r2SCAN meta-GGA predicts that the (110) face of WIr in P4/mmm (11.7 Å thick film) has a WF of 4.76 eV.